1. CrB-type YSi [Cmcm]: r²SCAN enthalpy of formation -0.90 eV atom⁻¹; vs measured: formation enthalpy = -135 kJ/mol (298 K)
2. Ba3LaLu2ScO9 [I4mm]: r²SCAN enthalpy of formation -3.41 eV atom⁻¹
3. rutile-type chromium dioxide: r²SCAN+U enthalpy of formation -2.08 eV atom⁻¹; vs measured: formation enthalpy = -598 kJ/mol (298 K)
4. In4Ga4GeSiTe8 [P-4]: r²SCAN+rVV10 enthalpy of formation -0.34 eV atom⁻¹
5. Rb2Ba2SbP [Cmm2, orthorhombic]: r²SCAN+rVV10 enthalpy of formation -0.86 eV atom⁻¹
6. Li-Hg-Cd-Ga compound LiHg2Cd4Ga [I4/mcm, tetragonal]: r²SCAN enthalpy of formation -0.06 eV atom⁻¹
7. W2SeS3 [P-6m2, hexagonal]: HSE06+D3 enthalpy of formation -0.83 eV atom⁻¹
8. Mn-Co-Ni compound MnCoNi2 [P4/mmm, tetragonal]: r²SCAN enthalpy of formation -0.13 eV atom⁻¹
9. Zr3CdO [Cmcm]: r²SCAN enthalpy of formation -1.23 eV atom⁻¹
10. iron gallium nitride (FeGa2N3) [Pmn2_1, orthorhombic]: r²SCAN enthalpy of formation -0.46 eV atom⁻¹
11. Hg4Ni4OF13 [F-43m]: r²SCAN enthalpy of formation -1.82 eV atom⁻¹
12. CaY4As4Te [I4/m, tetragonal]: r²SCAN enthalpy of formation -1.76 eV atom⁻¹